{"compound": "TiN(111) capped by 1 ML O in the next-layer N positions, with one in three O bearing H", "system": "reaction OH* + AcOH → OAc* + H2O (AcOH = acetic acid), slab cell with a surface area of 0.93 nm²", "method": "r2SCAN+rVV10", "remark": "the saddle may be that of another motion", "partial charge of the reacting H atom at the transition state from Bader analysis [e]": 0.65}
{"compound": "amorphous HfO2 with 6.7 OH per nm²", "system": "reaction C3H7O* → C3H6 + O* + H* at a full inhibitor layer of isopropanol (bound by iPrOH + OH* → C3H7O* + H2O; 5.0 per nm²), 1.19 nm² cell", "method": "r2SCAN+rVV10", "remark": "one patch of a glass that a learned potential made", "partial charge of the reacting H atom at the transition state from Bader analysis [e]": 0.41}
{"compound": "a-Si3N4 with 4.3 NH2/nm² and 4.3 NH/nm²", "system": "reaction N-H* + Hf(NEtMe)4 → N-Hf(NEtMe)3* + HNEtMe (Hf(NEtMe)4 = tetrakis(ethylmethylamido)hafnium) at a full inhibitor layer of acetic acid (bound by AcOH + NH2* → C2H3O2* + NH3; 4.3 per nm²), slab cell with a surface area of 1.16 nm²", "method": "r2SCAN+rVV10", "remark": "one patch of a glass that a learned potential made; the slab has a lower form", "partial charge of the reacting H atom at the transition state from Bader analysis [e]": 0.46, "partial charge of the reacting Hf atom at the transition state from Bader analysis [e]": 2.40}
{"compound": "hydroxylated monoclinic-phase ZrO2 (-111), bridging OH site density 4.5 per nm²", "system": "reaction O-H* + SiH2(NEt2)2 → O-SiH2(NEt2)* + HNEt2 (first ligand exchange), lateral cell area of 1.33 nm²", "method": "r2SCAN+rVV10", "QTAIM (Bader) charge of the reacting H atom at the transition state [e]": 0.54, "QTAIM (Bader) charge of the reacting Si atom at the transition state [e]": 3.09, "QTAIM (Bader) charge of the reacting N atom at the transition state [e]": -1.40}
{"compound": "bare Mo(110) surface", "system": "reaction C2H5O* + H2O → EtOH + OH* at a full inhibitor layer of ethanol (bound by EtOH → C2H5O* + ½ H2; 5.9 per nm²), slab cell with a surface area of 1.54 nm²", "method": "r2SCAN+rVV10", "remark": "the reference surface relaxed to a lower form", "partial charge of the reacting H atom at the transition state from Bader analysis [e]": 0.65}
{"compound": "amorphous Ta2O5 with 4.7 OH per 100 Å² of surface", "system": "reaction O-H* + MoCl5 → O-MoCl4* + HCl at a full inhibitor layer of ethanol (bound by EtOH + OH* → C2H5O* + H2O; 4.7 per nm²), less one molecule per cell,, slab cell with a surface area of 1.27 nm²", "method": "r2SCAN+rVV10", "remark": "a surface atom is drawn up, over an unknown barrier; one patch of a glass that a learned potential made; the slab has a lower form", "partial charge of the reacting H atom at the transition state from Bader analysis [e]": 0.34, "partial charge of the reacting Mo atom at the transition state from Bader analysis [e]": 2.23, "partial charge of the reacting Cl atom at the transition state from Bader analysis [e]": -0.32}
{"compound": "hydroxylated α-Al2O3(0001), with 15.3 bridging OH per nm²", "system": "reaction O-H* + Hf(OMe)4 → O-Hf(OMe)3* + MeOH (first ligand exchange), 1.37 nm² cell", "method": "r2SCAN+rVV10", "QTAIM (Bader) charge of the reacting H atom at the transition state [e]": 0.65, "QTAIM (Bader) charge of the reacting Hf atom at the transition state [e]": 2.71}
{"compound": "Cu(100) with 1.0 H per nm² on its terrace", "system": "etch step *Cu + *H → CuH(g) (the Cu is an adatom, and takes H from the terrace), 1.01 nm² cell", "method": "r2SCAN+rVV10", "TS Bader partial charge on the reacting H atom [e]": -0.28}
{"compound": "amorphous SiO2 with 4.1 OH per nm²", "system": "reaction O-H* + RuO4 → O-RuO3(OH)* at a full inhibitor layer of benzotriazole (bound by benzotriazole + OH* → C6H4N3* + H2O; 2.1 per nm²), 1.45 nm² cell", "method": "r2SCAN+rVV10", "remark": "one patch of a glass that a learned potential made; the slab has a lower form", "partial charge of the reacting H atom at the transition state from Bader analysis [e]": 0.64, "partial charge of the reacting Ru atom at the transition state from Bader analysis [e]": 2.37}
{"compound": "bare Ru(0001) surface", "system": "reaction C6H6N* + NH3 → aniline + NH2* at a full inhibitor layer of aniline (bound by aniline → C6H6N* + ½ H2; 1.9 per nm²), slab cell with a surface area of 1.57 nm²", "method": "r2SCAN+rVV10", "partial charge of the reacting H atom at the transition state from Bader analysis [e]": 0.52}
{"compound": "otherwise H-covered diamond(111)", "system": "reaction CH3* → CH2* + H* (decomposition of an adsorbed fragment; the group's H moves to a surface C atom that is two bonds from its site) at two neighbouring top atoms (C-CH3 and bare C), 0.88 nm² cell", "method": "r2SCAN+rVV10", "remark": "charges from the smooth valence density", "Bader charge QB (reacting H, TS) [e]": 0.09}
{"compound": "NH2/NH3-terminated AlN(0001), with NH2 on 3/4 and NH3 on 1/4 of the topmost Al atoms", "system": "reaction N-H* + Hf(OiPr)4 → N-Hf(OiPr)3* + iPrOH (Hf(OiPr)4 = tetraisopropoxohafnium), slab cell with a surface area of 1.00 nm²", "method": "r2SCAN+rVV10", "remark": "crowded by its periodic images; the polar slab has an unscreened field", "partial charge of the reacting H atom at the transition state from Bader analysis [e]": 0.62, "partial charge of the reacting Hf atom at the transition state from Bader analysis [e]": 2.67, "partial charge of the reacting O atom at the transition state from Bader analysis [e]": -1.24}
{"compound": "wurtzite CoO(0001) with 5.7 bridging OH per nm² (a model of cobalt's native oxide)", "system": "reaction [C6H5N]H* + Hf(NMe2)4 → [C6H5N]Hf(NMe2)3* + HNMe2 (Hf(NMe2)4 = tetrakis(dimethylamido)hafnium) at a full inhibitor layer of aniline (bound by aniline + OH* → C6H6N* + H2O; 3.6 per nm²), 1.40 nm² cell", "method": "r2SCAN+rVV10", "partial charge of the reacting H atom at the transition state from Bader analysis [e]": 0.40, "partial charge of the reacting Hf atom at the transition state from Bader analysis [e]": 2.42}
{"compound": "amorphous TiO2 with 4.1 OH per 100 Å² of surface", "system": "reaction O-H* + TiCl4 → O-TiCl3* + HCl at a full inhibitor layer of butanethiol (bound by BuSH + OH* → C4H9S* + H2O; 2.7 per nm²), less one molecule per cell,, slab cell with a surface area of 1.46 nm²", "method": "r2SCAN+rVV10", "remark": "an unconfirmed saddle; one patch of a glass that a learned potential made", "partial charge of the reacting H atom at the transition state from Bader analysis [e]": 0.45, "partial charge of the reacting Ti atom at the transition state from Bader analysis [e]": 2.08, "partial charge of the reacting Cl atom at the transition state from Bader analysis [e]": -0.49}
{"compound": "wurtzite ZnO(0001) with a bridging hydroxyl coverage of 5.6 OH/nm²", "system": "reaction O-H* + Hf(NEtMe)4 → O-Hf(NEtMe)3* + HNEtMe (first ligand exchange), lateral cell area of 1.08 nm²", "method": "r2SCAN+rVV10", "remark": "crowded by its periodic images; other bonds change too; the polar slab has an unscreened field", "QTAIM (Bader) charge of the reacting H atom at the transition state [e]": 0.56, "QTAIM (Bader) charge of the reacting Hf atom at the transition state [e]": 2.60, "QTAIM (Bader) charge of the reacting N atom at the transition state [e]": -1.22}
{"compound": "Cu2O(100) with 5.6 bridging OH per nm² (a model of copper's native oxide)", "system": "reaction O-H* + Hf(NO3)4 → O-Hf(NO3)3* + HNO3, 1.43 nm² cell", "method": "r2SCAN+rVV10", "partial charge of the reacting H atom at the transition state from Bader analysis [e]": 0.64, "partial charge of the reacting Hf atom at the transition state from Bader analysis [e]": 2.69}